Calculations on Ag replacing Pd (12-fold site) in La3Pd5Si (lanthanum palladium silicide) (C2/m) (on 1 of 20 sublattice sites) with WC (remark: doubtful: it includes the strain energy of another functional's geometry) yield an energy of substitution of 0.98 eV.
With r2SCAN+rVV10, we obtain for Te replacing Sb (site 2 of 5) in Ga2Al4AsSb5 (C2) (on 1 of 15 sublattice sites) (remark: doubtful) an energy of substitution of 0.29 eV.
With DFT (r2SCAN), we obtain for Nb replacing Ta (site 1 of 2) in β-BiTaO4 (on 1 of 4 sublattice sites) an energy of substitution of 0.75 eV.
With DFT-PBEsol, we obtain for Cl replacing Se in Sc2SeS (P63/mmc) (on 1 of 8 sublattice sites) an energy of substitution of 0.74 eV.
Calculations on In replacing vanadium in Y2VO5 (yttrium vanadium oxide) (C2/c) (on 1 of 4 sublattice sites) with DFT-PBEsol yield an energy of substitution of 2.36 eV.
Calculations on Ag substituting for Zn in CaMgZn2Al2 (P-3m1) (1 in 12) with DFT (r2SCAN) yield an energy of substitution of -0.03 eV.
With DFT (r2SCAN), we obtain for Sn substituting for Si (next to 3 Pt and 6 Zr) in ZrPtSi (P31m) (1 in 9) an energy of substitution of 1.65 eV.
With DFT (LDA), we obtain for As replacing Al in Cu2Sb-type MnAlGe (P4/nmm) (on 1 of 8 sublattice sites) (remark: doubtful: it includes the strain energy of another functional's geometry) an energy of substitution of 1.52 eV.
Calculations on Sb replacing Ge (site 2 of 8) in Co3Ni5Ge8 (cobalt nickel germanide) (Pm) (on 1 of 16 sublattice sites) with DFT-PBEsol yield an energy of substitution of 0.41 eV.
With hybrid DFT (HSE06), we obtain for La substituting for Sr in SrMg2Pd (Cmcm) (1 in 8) an energy of substitution of -0.31 eV.
With DFT-PBEsol, we obtain for Mn replacing Ru (14-fold site) in Ru6GeSi5 (Pmmm) (on 1 of 12 sublattice sites) an energy of substitution of 0.48 eV.
With DFT (LDA), we obtain for P replacing In in zinc-blende InAs (F-43m) (on 1 of 16 sublattice sites) (remark: doubtful: it includes the strain energy of another functional's geometry) an energy of substitution of 2.12 eV.
With hybrid DFT (HSE06), we obtain for O substituting for S (site 2 of 3) in Cu2ZnSnS3Se (P1) (1 in 12) (remark: doubtful: it includes the strain energy of another functional's geometry) an energy of substitution of -0.36 eV.
With DFT (LDA), we obtain for I replacing Te in Ni2AgTe3 (nickel silver telluride) (P-3m1) (on 1 of 18 sublattice sites) (remark: doubtful: it includes the strain energy of another functional's geometry) an energy of substitution of -0.25 eV.
With MACE-MPA-0 (machine-learned potential), we obtain for Sn replacing Nb in β-Nb2C (on 1 of 18 sublattice sites) an energy of substitution of 2.53 eV.
With DFT (r2SCAN), we obtain for I replacing Se in Be3ZnSe4 (beryllium zinc selenide) (P-43m) (on 1 of 32 sublattice sites) (remark: doubtful) an energy of substitution of 3.12 eV.
Calculations on Sb substituting for Zn in BeZnSi2P4 (I-4) (1 in 4) with hybrid DFT (HSE06) (remark: doubtful: it includes the strain energy of another functional's geometry) yield an energy of substitution of 4.27 eV.
Calculations on Bi replacing Ti in LiNbO3-type ZnTiO3 (on 1 of 8 sublattice sites) with SCAN+rVV10 (remark: doubtful: it includes the strain energy of another functional's geometry) yield an energy of substitution of 8.40 eV.
Calculations on a substitutional Be atom (site 1 of 2) in S (P32) (on 1 of 27 sublattice sites) with r2SCAN+D3(BJ) yield an energy of substitution of -0.10 eV.
Calculations on Pb replacing Sn in Ag2HgSnSTe3 (Cm) (on 1 of 4 sublattice sites) with MACE-MPA-0+D3(BJ) (machine-learned potential) yield an energy of substitution of 0.61 eV.
Calculations on Pb replacing Nb (next to 3 C and 3 N) in Nb2MoCN2 (P3m1) (on 1 of 8 sublattice sites) with r2SCAN-L (remark: doubtful: it includes the strain energy of another functional's geometry) yield an energy of substitution of 6.45 eV.
With hybrid DFT (HSE06), we obtain for Sr substituting for Rb in RbCuC2 (P42/mmc) (1 in 8) (remark: doubtful: it includes the strain energy of another functional's geometry) an energy of substitution of -0.09 eV.
With DFT-PBEsol, we obtain for Mg substituting for Ca in CaIrAl4Si2 (P4/mmm) (1 in 4) an energy of substitution of 1.96 eV.
With r2SCAN+SOC, we obtain for Nb replacing Ti in Hf3Ti2C5 (hafnium titanium carbide) (C2/m) (on 1 of 6 sublattice sites) (remark: doubtful: it includes the strain energy of another functional's geometry) an energy of substitution of 0.15 eV.